First-principles data

Calculations on the reaction CH₃CHC(a) → CH₂CHC(a) + H(a) on Al-terminated γ-TiAl(110) with optB88-vdW//rev-vdW-DF2 (remark: not checked against measurements) yield a reaction energy with each species adsorbed separately of -0.01 eV. Calculations on MoO2Cl2 adsorbed on a full inhibitor layer of ethanol (bound by EtOH + OH* → C2H5O* + H2O; 3.4 per nm²) on a-SiO₂ with an OH site density of 4.1 sites/nm² (1.45 nm² supercell) with transition-state theory on optB88-vdW//r2SCAN+rVV10 (remark: not checked against measurements; one patch of a glass that a learned potential made; the slab has a lower form; with estimated vibrations) yield a common logarithm of k_des in s⁻¹ for the molecularly adsorbed species leaving intact at 250 °C of 10.9, a common logarithm of k_des in s⁻¹ for the molecularly adsorbed species leaving intact at 400 °C of 12.2 and a common logarithm of k_des in s⁻¹ for the molecularly adsorbed species leaving intact at 550 °C of 12.9. Calculations on tetragonal P42/nmc ZrO₂ with Lu substituting 12.5% of the cation sites and charge-compensating vacancies on 3.12% of the O sites (zero pressure, one Zr₂₈Lu₄O₆₂ SQS) with r2SCAN+rVV10 (remark: not checked against measurements) yield a shortest pseudocubic lattice parameter of 5.105 Å, a middle pseudocubic lattice parameter of 5.111 Å and a pseudocubic long-axis length of 5.151 Å. Calculations on RuO₄(ads) → RuO₃(ads) + O(ads) on Ru(0001) at a NH precoverage of 7.9 nm⁻² (surface cell area 1.02 nm²) with rev-vdW-DF2 (remark: this method missed its lab check on clean surfaces' barriers; the layer rearranges into a higher form than its reference, and a lower one may exist; an adsorbed state may be short-lived) yield an Ea from the adsorbed reactant of 0.03 eV. With LC-ωPBE-D3(BJ)/SMD//B3LYP-D4, we obtain for the aqueous cleavage of the Ti-O bond of TiF3-OTi(OH)3 (a cluster model of TiO2) by HCl (3 further explicit waters, etchant at 1 mol/L, its parts already together, a path on which the metal first binds the new group) (remark: this method missed its lab check; the metal has fewer neighbors than in many solids, so may react far more easily than its film; the metal may hold too few waters; ωB97M-V's barriers on metals are below measured ones; forms with a further bridge, which can be much lower, were left out) an activation free energy at 25 °C (largest rise from the reactants or any earlier minimum) of 56.7 kJ mol⁻¹ and a log10(k_Eyring/s⁻¹) per bond at 25 °C with 1 mol/L pre-associated etchant of 2.9. With r2SCAN, we obtain for titanium nitride (TiN) [Fm-3m, cubic] ((001)[100] shear loading, all other σij = 0) (remark: this method missed its lab check) a theoretical shear strength at the first true-stress peak of 39.0 GPa and a ratio of ideal shear strength to shear modulus of 0.212. With collision theory for hard spheres 5 Å across, we obtain for the gas-phase insertion reaction of SiCl₂ with IrCl(CO)₃ giving Ir(SiCl₃)(CO)₃ (remark: not checked against measurements; no saddle was found, and the real rate may be far lower; may be far slower at low pressure) a log10 k∞ at 100 °C (upper limit, k∞ in cm³ molecule⁻¹ s⁻¹) of -9.6, a log10 k∞ at 200 °C (upper limit, k∞ in cm³ molecule⁻¹ s⁻¹) of -9.5, a log10 k∞ at 300 °C (upper limit, k∞ in cm³ molecule⁻¹ s⁻¹) of -9.5 and a log10 k∞ at 400 °C (upper limit, k∞ in cm³ molecule⁻¹ s⁻¹) of -9.5. Calculations on a Ta-for-Ga substitution in alpha-gallium oxide with r2SCAN with HSE06 band edges + a polaron self-interaction correction yield an E_ZPL (hole capture, initial charge +1) of 4.03 eV, a reorganisation energy λ for hole capture by a centre of charge +1 of 1.03 eV, an avg. phonon energy (h⁺ capture at q = +1) of 79 meV, a lower bound on the Huang–Rhys factor S for hole capture in charge state +1 of 13.1, a classical activation energy for non-radiative capture of a hole by the defect with charge +1 of 2.18 eV and a photoluminescence linewidth at room temperature for recombination of a valence-band hole with the defect in charge state +1 of 0.70 eV. With HSE06, we obtain for a vacancy of Si next to interstitial O in 4H-SiC [P63mc] (4H polytype, charge -1, spin 1/2, on the hexagonal site of Si, about Cs symmetry, nucleus: C with 4 Si at 1.87 to 1.89 Å, 2.87 Å from the atom with the most spin, mean of 2 alike) a smallest-magnitude principal value of the ¹³C hyperfine tensor of 17.0 MHz, an A(¹³C) principal value (second largest in magnitude) of 17.2 MHz, a principal ¹³C hyperfine coupling constant of largest magnitude of 27.1 MHz and a core contribution to A_iso(¹³C) of -2.97 MHz. With TASK on r2SCAN geometries, we obtain for bulk SiGe (F-43m) in which Sb substitutes for 6.25% of the Ge (N_Sb = 1.5×10²¹ cm⁻³) (long-range-ordered alloy, regularly spaced neutral dopants, constrained to the pristine r2SCAN cell, no SO coupling) (remark: not checked against measurements; the sampled k-points may miss some valleys) an εF − εc for the undoped host with a jellium background at matched electron concentration of 0.376 eV. Calculations on the reaction Al(CH3CH(CH2)CH3)2(iPr-amd)* → Al(CH3CH(CH2)CH3)(iPr-amd)* + CH3CH(CH2)CH3* on Al/Ni-terminated NiAl(110) (iPr-amd: N,N'-diisopropylacetamidinate) with rev-vdW-DF2 yield an Al-C bond length in the transition state (breaking bond) of 2.76 Å, an absolute value of the transition-state imaginary frequency, frozen slab of 61 cm-1, a net Bader charge on the adsorbate in the activated complex of -0.17 e and a ZPE difference between transition state and initial state of 0.01 eV. With rev-vdW-DF2//r2SCAN+rVV10, we obtain for tricarbonyl(cycloheptatriene)molybdenum adsorbed on a full inhibitor layer of butylphosphonic acid (bound by BuPO3H2 → PC4H10O3* + ½ H2; 5.9 per nm²) on clean Mo(110) (1.54 nm² supercell) (remark: not checked against measurements) a molecular E_ads, negative for exothermic adsorption of -0.43 eV. With r2SCAN+rVV10//rev-vdW-DF2, we obtain for the (111) surface of RhSi [Pnma] (outer planes as cut: Si/Rh/Rh/Si at depths of 0.0/0.8/1.1/1.9 Å, axes: 5.6 × 3.1 × 6.4 Å) (remark: not checked against measurements; the surface reconstructs far from this termination) a WF of 4.87 eV. Calculations on H interstitial in amorphous In-Ga-Zn-O (In:Ga:Zn = 4:1:1) (174-atom cell, configuration 1, Fermi energy at the conduction band edge, ½H₂ reference) with HSE06 (relaxed in HSE06) (remark: a learned potential made the glass; the activation energy is too high, to judge by measurements) yield an E_f + Em (lowest formation energy, long-range migration barrier), q = +1 of -0.01 eV. With r2SCAN, we obtain for an O atom (bonded to 1 In and 3 Zn; 3.97 Å from the defect) at an O vacancy holding one H (charge -1; as H on metal; the missing O was bonded to 1 In, 1 Ga and 2 Zn; nearest metals Zn at 1.6 Å, In at 1.6 Å, Zn at 2.1 Å, Zn at 2.4 Å and Ga at 2.9 Å) in amorphous multicomponent oxide with In, Ga and Zn cations in a mole ratio of 1:1:4 (remark: not checked against measurements; a learned potential made the glass; it may ionize in a larger cell; metals trap two of the electrons, and in HSE06 such forms are almost never as stable as charge +1; without the cell's charged background, about 0.2 eV higher per unit of positive charge; with the core hole its sign may differ) an initial-state O 1s core-level shift (CLS) from the mean O binding energy in the defect-free film of -0.38 eV and a change in the atom's initial-state O 1s binding energy on introducing the defect of 0.02 eV. With RPBE//rev-vdW-DF2, we obtain for I adatom layer on NiSi(111) terminated by both Ni and Si atoms (surface cell area 1.16 nm²) (remark: not checked against measurements) a mean formation energy per adsorbate at 6.0 per nm², against I2(g) of -0.79 eV, a mean formation energy per adsorbate at 6.9 per nm², against I2(g) of -0.65 eV and a mean formation energy per adsorbate at 7.8 per nm², against I2(g) of -0.51 eV. Calculations on the complex of Ti(CH₃)Cl₃ with Al(CH₃)₂Cl formed when TiCl₄ and Al(CH₃)₃ exchange ligands in the gas phase (S = 0) with ωB97X-D3(BJ) yield a ΔS with respect to the free reactants at 298 K and 1 bar of -155.4 J/(mol K), an additional inter-reactant Cl–Al bond distance of 2.30 Å, a Mayer bond order (MBO) of the additional Cl–Al bond linking the reactants of 0.59 and a Hirshfeld partial charge summed over the first reactant's atoms of -0.04 e. With HSE06, we obtain for an Au-for-Ga substitution in zinc-blende gallium phosphide [F-43m, cubic] (M_tot = 1 μ_B at q = -1, M_tot = 0 μ_B at q = -2) a mass-weighted displacement ΔQ between charge states -1 and -2 of 2.06 amu^½ Å and a largest single-atom relaxation between charge states -1 and -2 of 0.08 Å. Calculations on ThCr2Si2-type Rh₂BaAs₂ [I4/mmm, tetragonal] (relaxed using the r2SCAN functional) with PBEsol yield an average Fermi velocity of 4.84 ×10⁵ m/s. Calculations on a rutile TiO₂ supercell (8 formula units) with 5 Ge substituting for Ti (one quasi-random cell, stress-free, space group Immm, the ideal rutile cell's axes a ≤ b, single domain at 0 K and fixed strain) with LDA (remark: the same calculation in r2SCAN+rVV10 missed its lab check; undoped rutile TiO2 comes out much too soft) yield an average static dielectric constant of 33.4, an a-axis static dielectric constant of 38.2, a static permittivity εb of 38.2 and a static dielectric constant along c of 23.8. With ωB97M-V/SMD//B3LYP-D4, we obtain for H₂O + SiF(OH)₂(SiH₃) → SiF(OH)₃ + SiH₄ (in water) (undissociated species, c = 1 mol/L, pure H2O as implicit solvent only) (remark: checked against only a few measurements) a ΔG_rxn at 25 °C of -128.0 kJ mol⁻¹ and a ΔE_rxn (electronic) of -111.8 kJ mol⁻¹. Calculations on an In atom (bonded to 5 O at 2.10 to 2.28 Å) in amorphous In-Ga oxide (In:Ga = 3:1) (defect-free, quenched sample 2) with r2SCAN (remark: such values missed their lab check, which had only other elements; a learned potential made the glass) yield a QCC C_Q for In-115 of 267 MHz and an asymmetry ηQ of the quadrupole coupling tensor of 0.48. With scalar-relativistic r2SCAN, we obtain for an isolated pair of neutral Na and Cs atoms (lowest electronic state found, spin-unrestricted) a spin-squared expectation value ⟨S²⟩ at 0.6 Å of 2.01, a spin-squared expectation value ⟨S²⟩ at 0.7 Å of 0.00, a spin-squared expectation value ⟨S²⟩ at 0.8 Å of 0.00, a spin-squared expectation value ⟨S²⟩ at 0.9 Å of 0.00, a spin-squared expectation value ⟨S²⟩ at 1 Å of 0.00 and a spin-squared expectation value ⟨S²⟩ at 1.1 Å of 0.00. With PBE0-D3(BJ)//ωB97X-D3(BJ), we obtain for the gas-phase dissociative electron attachment e⁻ + TaMeCl4 → TaMeCl3⁻ + Cl (remark: not checked against measurements; a ground state's spin is unsure) a 0 K thermochemical threshold energy of 2.49 eV. Calculations on H₂O* + I* → HI* + OH* on Co(0001) with harmonic transition-state theory on rev-vdW-DF2 (remark: this method missed its lab check on barriers) yield a log10 of the forward rate constant in s⁻¹ at 200 °C, per site at unit coverages of -3.3, a log10 of the forward rate constant in s⁻¹ at 300 °C, per site at unit coverages of -0.6, a log10 of the forward rate constant in s⁻¹ at 400 °C, per site at unit coverages of 1.3 and a log10 of the reverse reaction rate per site in s⁻¹ at unit coverages and 300 °C of 11.4. With optB88-vdW//r2SCAN+rVV10, we obtain for the reaction Ru(cymene)(chd) → C16H21Ru* + H* (by C-H scission; Ru(cymene)(chd) = (1,3-cyclohexadiene)(p-cymene)ruthenium) on amorphous WO3 with 4.1 OH per nm² (a model of tungsten's native oxide) (1.46 nm² cell) (remark: r2SCAN+rVV10 missed its lab check on barriers; a lower path may exist; one patch of a glass that a learned potential made) an apparent activation energy relative to the separated reactants of 0.16 eV. Calculations on Ge–H bond rupture by H2O attack on the Ge model cluster GeH(GeH₃)₂–H in liquid water (no further explicit waters, etchant at 1 mol/L, direct path with no adduct) with ωB97M-V/C-PCM//B3LYP-D4 (remark: this method missed its lab check) yield a ΔG of the reactant complex vs. separated reactants (25 °C) of 20.7 kJ mol⁻¹, a ΔG‡ vs. separated reactants (Ge–O formation, Ge–H cleavage, H transfer, 25 °C) of 212.8 kJ mol⁻¹ and a Gibbs free energy of the product complex relative to the separated reactants at 25 °C of 21.5 kJ mol⁻¹. With transition-state theory with Eckart tunneling on PW6B95-D3(BJ)//ωB97X-D3(BJ), we obtain for the gas-phase reaction Hf(CH3O)3Cp + SiH(OSiH3)3 → Hf(Si(OSiH3)3)(CH3O)2Cp + CH3OH (second reactant: a molecular model of a hydride; surface modeled: silica) (remark: not checked against measurements) a log₁₀ of the second-order rate constant (cm³ molecule⁻¹ s⁻¹) in the infinite-pressure limit at 100 °C of -37.5, a log₁₀ of the second-order rate constant (cm³ molecule⁻¹ s⁻¹) in the infinite-pressure limit at 200 °C of -33.1, a log₁₀ of the second-order rate constant (cm³ molecule⁻¹ s⁻¹) in the infinite-pressure limit at 300 °C of -30.3 and a log₁₀ of the second-order rate constant (cm³ molecule⁻¹ s⁻¹) in the infinite-pressure limit at 400 °C of -28.2. Calculations on Pca2₁ HfO₂ with 25% Ti on the cation sites (at zero stress, one Hf₂₄Ti₈O₆₄ SQS realization, spatially uniform switching, roles of polar and spacer layers exchanged) with r2SCAN+rVV10 (remark: this method missed its lab check; real films switch at far lower fields) yield an intrinsic Ec from the steepest slope of the path (forward) of 9.2 MV/cm and a backward intrinsic coercive field (maximum-slope estimate from the switching path) of 12.4 MV/cm. With scalar-relativistic r2SCAN, we obtain for a two-atom system of uncharged Sr and Cs in free space (in the lowest electronic state located) a highest occupied molecular orbital energy at a separation of 0.35 Å of -4.38 eV, a highest occupied molecular orbital energy at a separation of 0.4 Å of -3.80 eV, a highest occupied molecular orbital energy at a separation of 0.45 Å of -3.49 eV, a highest occupied molecular orbital energy at a separation of 0.5 Å of -4.62 eV, a highest occupied molecular orbital energy at a separation of 0.6 Å of -3.63 eV and a highest occupied molecular orbital energy at a separation of 0.7 Å of -2.84 eV. With DD-PBE0 on HSE06 geometries, we obtain for a N-for-O substitution next to Zn on the Ga site in IGZO (InGaZnO₄) [P2/m, monoclinic] (Ga and Zn arranged in rows, defect charge +1, total spin 1/2, O position surrounded by 2 Ga and 2 Zn at an average distance of 1.99 Å, approximate point group Cs) (remark: this charge is never the stable one) a net unpaired spin on all gallium atoms combined of 0.00 electrons, a net unpaired spin on all indium atoms combined of 0.00 electrons, a net unpaired spin on all nitrogen atoms combined of 0.54 electrons, a net unpaired spin on all oxygen atoms combined of 0.40 electrons and a net unpaired spin on all zinc atoms combined of 0.06 electrons. Calculations on La/Nb co-substituted ZrO₂ (monoclinic, P21/c) with cation fractions of 6.25% and 6.25%, respectively (polar-phase (001) in-plane lattice, ε∥ = -2%, this phase in its lowest-energy epitaxial orientation, single quasirandom Zr₂₈La₂Nb₂O₆₄ supercell) with r2SCAN+rVV10 yield an effective coordination number around La of 6.5, a mean bond length around La of 2.339 Å, an effective coordination number around Zr of 6.5, a mean bond length around Zr of 2.123 Å, an effective coordination number around Nb of 5.9 and a mean bond length around Nb of 2.010 Å.